First-principles data

Within DFT-HSE06, a (101) thin film of Pt4Ag (~10 Å thick ({531} of the parent cubic lattice), outermost Pt replaced by Ni) is found to have a density of electronic states g(E) within roughly 0.2 eV on either side of the Fermi level of 0.404 states/eV per atom, a spin polarization near the Fermi level of -8.03 % and a maximum atom-resolved spin moment of 1.417 μB.
Within DFT-r2SCAN, Pd6AgZn2 in No. 69 is found to have a density of electronic states g(E) within roughly 0.2 eV on either side of the Fermi level of 0.477 states/eV per atom.
Within HSEsol, the (010) Pt7Cu5 surface in No. 12 (12.1 Å thick layer) is found to have a density of electronic states g(E) within roughly 0.2 eV on either side of the Fermi level of 0.692 states/eV per atom.
Within r2SCAN+D3(BJ)-ATM, the (100) VRu4Ge3 surface in No. 139 (10.6 Å thick layer) (remark: doubtful) is found to have a density of electronic states g(E) within roughly 0.2 eV on either side of the Fermi level of 0.327 states/eV per atom.